[DFT-r2SCAN] delta′-NbN: intrinsic resistivity at 300 K = 18.0 μΩ-cm; vs measured: NbN (fcc, Fm-3m): resistivity 78 μΩ cm
[PET-OMAD-S (machine-learned potential)] ordered PbS0.5Te0.5 (#122): cell volume per atom = 39.9 Å3/atom
[DFT-HSE06] Au4Si (#121), [110] axis strained uniaxially by -1.5%: computed electronic band gap = 0.00 eV
[DFT (LDA)] Na4HClBr2 (#10) (remark: doubtful): average electron effective mass = 0.57 m₀
[PET-OMat-S+D3(BJ) (machine-learned potential)] RbLiTe (#187): bulk modulus K = 19 GPa
[WC] RbAg2RhF6 (#148), (11-20) plane strained biaxially by +1.6%: cell volume per atom = 16.7 Å3/atom
[DFT-r2SCAN] LaY4Si2O12 (#12): crystallographic density D_x = 5.163 g/cm^3, average nearest-neighbor distance = 2.015 Å, length of lattice vector a = 12.26 Å, b lattice parameter = 5.587 Å, cell parameter along the c axis = 7.292 Å, angle β between the conventional lattice vectors a and c = 106.9 deg
[DFT (LDA)] Fe2As (#129): density of states within about 0.4 eV of the Fermi energy = 1.166 states/eV per atom, electron spin polarization in an energy window around E_F = -31.07 %, largest atomic spin magnetic moment = 2.462 μ_B; vs measured: ordered moment 1.28 μB (Cu2Sb type, for Fe, site M(I))